Computed values

formula	space group	theory	Δn	n
rhombohedral BaPbZr2O6	R3, rhombohedral	HSE06, of the electrons alone, at long wavelengths	0.035	2.170
orthorhombic NaUVO6	Cmcm, orthorhombic	r2SCAN, of the electrons alone, at long wavelengths	0.556	1.990